Q: What does r2SCAN meta-GGA give for Y3Mg3Au2Ga [P-62m]?
A: The real permittivity ε′ at 633 nm is -6.6 and the absorptive part ε2 of the complex permittivity for 633 nm light is 19.

Q: What does HSE06 hybrid DFT give for Cs2PbBr3Cl [Immm]?
A: The calculated direct band gap is 2.90 eV, the calculated band-gap energy (incl. SOC) is 2.06 eV and the calculated minimum vertical band gap in the presence of SOC is 2.06 eV.

Q: What does r2SCAN meta-GGA give for Ta4FePt intermetallic [P4/mcc]?
A: The slope of ln(magnetic moment) vs. ln(volume) is 5.17 and the modulus of hydrostatic compression is 226 GPa.

Task: estimate the r2SCAN meta-GGA result for ordered Na2AgAs0.5P0.5 [Amm2].
Answer: me*[100] 0.13 m0, effective mass of electrons along the crystallographic b axis 0.70 m0 and electron m* (∥ c) 0.95 m0

Q: What does r2SCAN meta-GGA give for HfNbGa intermetallic [P4/nmm]?
A: The formation energy is -0.45 eV per atom.

Task: estimate the r²SCAN shifted to the HSE06 gap result for ordered Mg0.5Cd0.5SiAs2 [I-4].
Answer: ordinary-ray index of refraction at a wavelength of 589 nm 3.64 and refractive index n in the crystallographic c direction at λ = 589 nm 3.67

Q: What does r²SCAN+rVV10 give for lithium lead chloride (Li2Pb3Cl8) [C2/m]?
A: The electron effective mass m* is 0.87 m0.

Q: What does r2SCAN meta-GGA give for LaIrAl2 intermetallic [Cmcm]?
A: The mean La Bader volume is 23.1 Å³, the mean Ir Bader volume is 36.3 Å³ and the mean Al Bader volume is 12.2 Å³.

Q: What does r2SCAN meta-GGA give for ScZrRuAg [P4mm]?
A: The N_3d(EF) of Sc in states/(eV·Sc atom) is 0.75, the N_4d(EF) of Zr in states/(eV·Zr atom) is 1.26, the N_4d(EF) of Ru in states/(eV·Ru atom) is 0.52 and the N_4d(EF) of Ag in states/(eV·Ag atom) is 0.093.

Task: estimate the r2SCAN meta-GGA result for magnesium cobalt copper boride (Mg2Co5CuB2) [Pbam].
Answer: mean atomic volume 10.7 Å³/atom

Task: estimate the r²SCAN+rVV10 result for Ba2PdP [P21/m].
Answer: first-neighbor distance r(Pd–P) 2.51 Å and first-neighbor distance r(Ba–Pd) 3.06 Å

Q: What does r²SCAN+rVV10 give for SiBr2F10 [P21/c]?
A: The electron effective mass m* is 2.60 m0.

Q: What does r²SCAN+rVV10 give for cesium thallium bismuth chloride (CsTl2Bi2Cl9) [P-3m1]?
A: The formation energy is -1.40 eV per atom.

Task: estimate the r2SCAN meta-GGA result for MnAs2 [C2/m].
Answer: main component Vzz of the EFG tensor at Mn -2.46 ×10²¹ V/m², quadrupole asymmetry parameter for manganese 0.29, absolute value of the nuclear quadrupole coupling constant of manganese 19.7 MHz and highest ν_NQR(Mn) 5.81 MHz

Q: What does r2SCAN meta-GGA give for vanadium chromium aluminum carbide (VCrAlC) [P63mc]?
A: The first-neighbor distance r(Cr–C) is 1.98 Å, the first-neighbor distance r(V–C) is 2.01 Å and the first-neighbor distance r(Cr–Al) is 2.71 Å.

Q: What does r2SCAN meta-GGA give for ordered Mg0.5Zn0.5Pd [P4/mmm]?
A: The mean atomic volume is 14.8 Å³/atom.

Q: What does r²SCAN+rVV10 give for platinum iridium selenide (PtIrSe4) [P2/m]?
A: The ρλ product along the least favorable axis is 35.5 ×10⁻¹⁶ Ω m².

Task: estimate the r2SCAN meta-GGA result for Ta5Ga3 [I4/mcm].
Answer: N_5d(EF) of Ta in states/(eV·Ta atom) 0.74, N_4s(EF) of Ga in states/(eV·Ga atom) 0.016 and N_4p(EF) of Ga in states/(eV·Ga atom) 0.11

Task: estimate the r²SCAN+rVV10 result for RuC3O3Br2 [C2/m].
Answer: E_hull 48 meV per atom, crystal binding energy relative to isolated atoms 5.36 eV per atom and theoretical density 3.37 g/cc

Q: What does r²SCAN+rVV10 give for Pb4Po3I2 [C2/m]?
A: The mean Pb Bader volume is 28.9 Å³, the mean Po Bader volume is 45.1 Å³ and the mean I Bader volume is 49.3 Å³.

Task: estimate the r2SCAN meta-GGA result for Ca5Au6 [Immm].
Answer: optical absorption per unit volume of a small spherical particle in water between 400 and 700 nm 28 μm²/μm³ and optical absorption per unit volume of a small spherical particle in water between 700 and 1350 nm 11 μm²/μm³

Task: estimate the r2SCAN meta-GGA result for Ba2CuZn4Ga3 [P-4m2].
Answer: first-neighbor distance r(Cu–Zn) 2.56 Å, first-neighbor distance r(Zn–Ga) 2.56 Å and first-neighbor distance r(Ba–Ga) 3.45 Å

Q: What does r²SCAN+rVV10 give for CsCuCrTe2Se [P21/m]?
A: The per-atom electron population of the occupied Te(5s) states is 1.8, the centroid of the occupied Te 5s PDOS (EF = 0) is -11.15 eV, the per-atom electron population of the occupied Te(5p) states is 4.6, the centroid of the occupied Te 5p PDOS (EF = 0) is -2.60 eV, the per-atom electron population of the occupied Se(4p) states is 4.9 and the centroid of the occupied Se 4p PDOS (EF = 0) is -2.71 eV.

Q: What does r2SCAN meta-GGA give for SrAg2ZnIn intermetallic [Imm2]?
A: The mean Sr Bader volume is 20.5 Å³, the mean Ag Bader volume is 25.3 Å³, the mean Zn Bader volume is 20.3 Å³ and the mean In Bader volume is 25.6 Å³.